At the r2SCAN+rVV10 level, In4Se2S in Pnnm shows a magnetic moment of 0.00 μB per atom.
According to Boltzmann transport with scattering in proportion to the density of states (r2SCAN's bands fitted to HSE06's, with spin-orbit coupling), tungsten silicide in C222, orthorhombic has a Seebeck coefficient without doping at 600 K, with scattering in proportion to the density of states of -27 μV/K, a Seebeck coefficient with 10²⁰ electrons per cm³ at 600 K, with scattering in proportion to the density of states of -34 μV/K and a Seebeck coefficient with 10²⁰ holes per cm³ at 600 K, with scattering in proportion to the density of states of -10 μV/K.